Calculations on Ca2ZnFeSi4O12 in C2 with r2SCAN+U yield a per-atom electron population of the occupied Zn(3d) states of 10, a barycentre of the filled part of the Zn 3d band referenced to the valence band edge Ev of -5.67 eV, a per-atom electron population of the occupied Fe(3d) states of 6.2, a barycentre of the filled part of the Fe 3d band referenced to the valence band edge Ev of -3.25 eV, a per-atom electron population of the occupied Si(3p) states of 0.9 and a barycentre of the filled part of the Si 3p band referenced to the valence band edge Ev of -6.76 eV.
Calculations on C12H6Cl2N4O5 in P-1 with r2SCAN+rVV10 yield an E(VB) − E(VB−1) of 0.02 eV.
With r2SCAN, we obtain for In5MgCa6 in Cmmm a Drude plasma frequency of 4.80 eV, an rms electron group velocity at EF of 7.42 ×10⁵ m/s, a figure of merit ρ0λ of 16.7 ×10⁻¹⁶ Ω m², a minimum plasma energy ħω_p of 3.86 eV, a Drude plasma energy (maximum over directions) of 5.28 eV and a product of resistivity and electron mean free path along the most favourable axis of 13.8 ×10⁻¹⁶ Ω m².
Calculations on C20H39N5O7 in P1 with r2SCAN+rVV10 yield an effective mass of electrons at an angle of 2° to the crystallographic a axis of 16 mₑ.
With r2SCAN, we obtain for Cr4TaZr in F-43m an enthalpy of formation of 0.12 eV/atom.
With r2SCAN, we obtain for Pd3Rh3Ti2 in Pmmm a C_abs/V of a small sphere in water (400–700 nm) of 7.4 μm²/μm³ and a C_abs/V of a small sphere in water (700–1350 nm) of 2.6 μm²/μm³.
With r2SCAN, we obtain for ZnAg2Zr3 in P4/mmm an average Bader charge of Zr of 1.21 e, an average Bader charge of Ag of -1.27 e and an average Bader charge of Zn of -1.09 e.
Calculations on Mo2CaO4 in Fd-3m with r2SCAN+U yield a maximum spin moment within an atomic sphere of 1.77 μB and an energy difference E_non-AM − EAM between the most stable non-altermagnetic and altermagnetic orders of -0.6 meV per magnetic atom.
Calculations on WCaON2 in Pmc21 with HSE06 yield a calculated direct gap Eg^dir of 2.64 eV, a calculated electronic band gap Eg with SOC included of 2.39 eV and a calculated minimum direct band gap with spin-orbit coupling of 2.61 eV.
With r2SCAN, we obtain for AuNi9Nb2 in P4/mmm a principal EFG component Vzz at the Nb site of 0.71 ×10²¹ V/m², a niobium electric field gradient (EFG) asymmetry parameter of 0.00, a Nb quadrupolar coupling constant CQ (absolute value) of 5.49 MHz and a highest nuclear quadrupole resonance frequency of niobium of 0.915 MHz.
With r2SCAN, we obtain for SnIn2Au4Sb in Fmmm a C_abs/V of a small sphere in water (400–700 nm) of 7.2 μm²/μm³ and a C_abs/V of a small sphere in water (700–1350 nm) of 2.1 μm²/μm³.
With r2SCAN, we obtain for Sn3Pu in Pm-3m an interband imaginary permittivity ε″ at 0.5 eV of 82, an interband imaginary permittivity ε″ at 0.75 eV of 74, an interband imaginary permittivity ε″ at 1 eV of 76, an interband imaginary permittivity ε″ at 1.25 eV of 63, an interband imaginary permittivity ε″ at 1.5 eV of 47 and an interband imaginary permittivity ε″ at 2 eV of 31.